r²SCAN+rVV10 run on clean W(110), reaction ZrCp(NMe2)3 → Zr(C5H5)(NMe2)2* + NMe2* (ZrCp(NMe2)3 = (cyclopentadienyl)tris(dimethylamido)zirconium), A = 1.13 nm² per cell (remark: crowded by its periodic images) finished: d_TS(Zr–N) of the bond cleaved in the reaction = 2.83 Å, lower bound on the imaginary frequency along the reaction coordinate at the transition state = 123 1/cm